First-principles data

cubic CoAl (space group #198) by DFT (PBEsol) -> unit cell dimension a 4.545 Å, volumetric mass density 6.080 g/cc, avg. NN distance rNN 2.360 Å, shortest interatomic distance involving Co 2.360 Å; vs experimental value: CoAl (Pm-3m): density 6.04 g/cm³ (given as specific gravity)
Cd5HgSTe5 (space group Pmm2) by DFT (PBEsol) (remark: doubtful: the gap is so narrow that the bands may be inverted) -> me* 0.03 m_e
C6H4N2O (space group P21/c), at 0.5 GPa by mTASK (remark: doubtful) -> hole effective mass (harmonic mean over directions) 4.429 m_e
hexagonal Hf3TiBi2As2 (space group #187) by r²SCAN+SOC (remark: doubtful: it includes the strain energy of another functional's geometry) -> relative energy E_rel (reference: P3m1 ordering) 1.716 meV atom⁻¹
rhombohedral Mn2Pd4InSn (space group #166), spins alternating (10-10) planes by DFT (r2SCAN) -> electronic density of states near the Fermi level (within about 0.4 eV) 0.417 states/eV per atom, maximum local spin moment 4.072 μB
orthorhombic Bi2GeO5 (space group #36), +2% biaxial strain in the (100) plane by r²SCAN+D3(BJ) -> theoretical E_gap 2.79 eV; vs experimental value: Bi2GeO5 (orthorhombic, Cmc21): optical gap 3.35 eV (powder, nanostructure, from absorption edge near 370 nm, nanosheet microflowers, UV-vis diffuse reflectance)
orthorhombic Ni3HgAlGa (space group #47), +1% biaxial strain in the (001) plane, other dimensions held by DFT (r2SCAN) -> avg. NN distance rNN 2.516 Å, minimum distance from Ga to its nearest neighbors 2.444 Å, maximum distance from Ga to its first-shell neighbors 2.526 Å
GeSn2Zn3O6 (space group P4mm), at 2 GPa by rev-vdW-DF2 -> volume 14.3 Å³/atom
W2IrRh3Al2 (space group Cmcm) by DFT (PBEsol) -> bulk modulus B0 273 GPa
monoclinic NbW2Mo4 (space group #12), -1.6% uniaxial strain along [001] by DFT (r2SCAN) (remark: doubtful) -> strain-induced change in total energy 4.117 meV atom⁻¹
cubic Ta3Zn (space group #223) by DFT (LDA) -> volume 16.2 Å³/atom
monoclinic AsCl5 (space group #12), at 1.5 GPa by GW (G0W0@r²SCAN) -> theoretical lowest direct band-gap energy E_dir 3.067 eV
orthorhombic HfTiGe2O8 (space group #44), +1.5% biaxial strain in the (001) plane, other dimensions held by DFT (r2SCAN) -> mean in-plane stress σ∥ (positive = tensile) 6.711 GPa
tetragonal VCuAl (space group #129) by DFT (r2SCAN) -> volume 13.2 Å³/atom
monoclinic Sr2NiI (space group #11) by DFT (r2SCAN) -> electronic density of states near the Fermi level (within about 0.2 eV) 0.538 states/eV per atom
C4H24Cl2N8NiO8Te4 (space group P-1) by DFT (PBEsol) -> maximum local spin moment 0.754 μB
monoclinic MgGa (space group #12) by DFT (LDA) (remark: doubtful: it includes the strain energy of another functional's geometry) -> ΔEf -0.12 eV atom⁻¹; vs experimental value: MgGa (I41/a): formation enthalpy -26 kJ/mol (referred to solid Mg and solid Ga)
orthorhombic Mg2Zn3S5 (space group #44), +0.5% uniaxial strain along [010] by DFT (r2SCAN) -> me* 0.23 m_e
BaV2SnO6 (space group P4/mmm) by DFT (PBEsol) (remark: doubtful) -> ΔEf -2.38 eV atom⁻¹
rhombohedral Ta2W3Mo2 (space group #166), +2% biaxial strain in the (0001) plane by hybrid DFT (HSE06) -> volume 16.5 Å³/atom
cubic Hf3NbAl12 (space group #229), on the lattice of Ti3NbAl12 by OFR2 -> theoretical E_gap 0.00 eV
trigonal Hf2ZrSe5Te (space group #156) by hybrid DFT (HSE06) -> theoretical E_gap 0.00 eV
monoclinic Ga2AlPSe3 (space group #8) by SCAN+rVV10 -> me* 0.15 m_e
tetragonal Sc3ZrPd2 (space group #123) by DFT (PBEsol) -> bulk modulus B0 99 GPa